When SrSF (C2/m, monoclinic) is calculated with SOGGA, the reciprocal of the direction-averaged inverse hole effective mass is 1.503 m_0, the G_H is 30.17 GPa, the Young's modulus E in the Hill approximation is 76.50 GPa, the Voigt-Reuss-Hill Poisson ratio ν_VRH is 0.268 and the longitudinal sound speed in the polycrystalline material is 4.830 km s⁻¹.

We ran r2SCAN-L on AgPO₃ (C2/m, monoclinic) and found that its reciprocal of the direction-averaged inverse hole effective mass is 1.183 m_0.